Computed values

With r²SCAN, we obtain for CuO3Y (Pbcm, No. 57) a lattice vibrational free energy at 50 K of 67 meV atom⁻¹, a lattice vibrational free energy at 100 K of 65 meV atom⁻¹, a lattice vibrational free energy at 200 K of 57 meV atom⁻¹, a lattice vibrational free energy at 298 K of 42 meV atom⁻¹, a lattice vibrational free energy at 600 K of -42 meV atom⁻¹ and a lattice vibrational free energy at 1000 K of -208 meV atom⁻¹.
Calculations on Ba2S2Se2Sn (P21/m, No. 11) with r2SCAN+rVV10 yield a lattice vibrational free energy at 50 K of 24 meV atom⁻¹, a lattice vibrational free energy at 100 K of 18 meV atom⁻¹, a lattice vibrational free energy at 200 K of -9 meV atom⁻¹, a lattice vibrational free energy at 298 K of -46 meV atom⁻¹, a lattice vibrational free energy at 600 K of -205 meV atom⁻¹ and a lattice vibrational free energy at 1000 K of -474 meV atom⁻¹.
Calculations on CaHNaO4Si (P21, No. 4) with r²SCAN yield a lattice vibrational free energy at 50 K of 103 meV atom⁻¹, a lattice vibrational free energy at 100 K of 101 meV atom⁻¹, a lattice vibrational free energy at 200 K of 93 meV atom⁻¹, a lattice vibrational free energy at 298 K of 79 meV atom⁻¹, a lattice vibrational free energy at 600 K of 4 meV atom⁻¹ and a lattice vibrational free energy at 1000 K of -145 meV atom⁻¹.
Calculations on FGaO4S (P-1, No. 2) with r²SCAN yield a lattice vibrational free energy at 50 K of 91 meV atom⁻¹, a lattice vibrational free energy at 100 K of 90 meV atom⁻¹, a lattice vibrational free energy at 200 K of 83 meV atom⁻¹, a lattice vibrational free energy at 298 K of 69 meV atom⁻¹, a lattice vibrational free energy at 600 K of -5 meV atom⁻¹ and a lattice vibrational free energy at 1000 K of -153 meV atom⁻¹.
With r²SCAN, we obtain for CuSc5S8 (F-43m) a lattice vibrational free energy at 50 K of 41 meV atom⁻¹, a lattice vibrational free energy at 100 K of 38 meV atom⁻¹, a lattice vibrational free energy at 200 K of 24 meV atom⁻¹, a lattice vibrational free energy at 298 K of 1 meV atom⁻¹, a lattice vibrational free energy at 600 K of -113 meV atom⁻¹ and a lattice vibrational free energy at 1000 K of -323 meV atom⁻¹.
With r2SCAN+U, we obtain for Ba2CoO6Te (Fm-3m, No. 225) a lattice vibrational free energy at 50 K of 56 meV atom⁻¹, a lattice vibrational free energy at 100 K of 54 meV atom⁻¹, a lattice vibrational free energy at 200 K of 42 meV atom⁻¹, a lattice vibrational free energy at 298 K of 22 meV atom⁻¹, a lattice vibrational free energy at 600 K of -77 meV atom⁻¹ and a lattice vibrational free energy at 1000 K of -265 meV atom⁻¹.
With r2SCAN+rVV10, we obtain for Bi4In2S9 (P-3c1) a lattice vibrational free energy at 50 K of 28 meV atom⁻¹, a lattice vibrational free energy at 100 K of 22 meV atom⁻¹, a lattice vibrational free energy at 200 K of -1 meV atom⁻¹, a lattice vibrational free energy at 298 K of -35 meV atom⁻¹, a lattice vibrational free energy at 600 K of -182 meV atom⁻¹ and a lattice vibrational free energy at 1000 K of -437 meV atom⁻¹.
With r²SCAN, we obtain for LaBi2O4I (P4/mmm) a lattice vibrational free energy at 50 K of 42 meV atom⁻¹, a lattice vibrational free energy at 100 K of 38 meV atom⁻¹, a lattice vibrational free energy at 200 K of 20 meV atom⁻¹, a lattice vibrational free energy at 298 K of -7 meV atom⁻¹, a lattice vibrational free energy at 600 K of -130 meV atom⁻¹ and a lattice vibrational free energy at 1000 K of -352 meV atom⁻¹.
With r²SCAN, we obtain for HfZrO4 (I41md) a lattice vibrational free energy at 50 K of 65 meV atom⁻¹, a lattice vibrational free energy at 100 K of 63 meV atom⁻¹, a lattice vibrational free energy at 200 K of 54 meV atom⁻¹, a lattice vibrational free energy at 298 K of 38 meV atom⁻¹, a lattice vibrational free energy at 600 K of -49 meV atom⁻¹ and a lattice vibrational free energy at 1000 K of -220 meV atom⁻¹.
With r2SCAN+U+rVV10, we obtain for MnSn2(BO3)2 (C2/m) a lattice vibrational free energy at 50 K of 84 meV atom⁻¹, a lattice vibrational free energy at 100 K of 82 meV atom⁻¹, a lattice vibrational free energy at 200 K of 71 meV atom⁻¹, a lattice vibrational free energy at 298 K of 54 meV atom⁻¹, a lattice vibrational free energy at 600 K of -33 meV atom⁻¹ and a lattice vibrational free energy at 1000 K of -200 meV atom⁻¹.
Calculations on Cu2CoF6 (Cc) with r2SCAN+U yield a lattice vibrational free energy at 50 K of 49 meV atom⁻¹, a lattice vibrational free energy at 100 K of 47 meV atom⁻¹, a lattice vibrational free energy at 200 K of 34 meV atom⁻¹, a lattice vibrational free energy at 298 K of 12 meV atom⁻¹, a lattice vibrational free energy at 600 K of -95 meV atom⁻¹ and a lattice vibrational free energy at 1000 K of -295 meV atom⁻¹.
Calculations on Gd3O6Sc (R-3, No. 148) with r²SCAN yield a lattice vibrational free energy at 50 K of 57 meV atom⁻¹, a lattice vibrational free energy at 100 K of 55 meV atom⁻¹, a lattice vibrational free energy at 200 K of 45 meV atom⁻¹, a lattice vibrational free energy at 298 K of 27 meV atom⁻¹, a lattice vibrational free energy at 600 K of -67 meV atom⁻¹ and a lattice vibrational free energy at 1000 K of -248 meV atom⁻¹.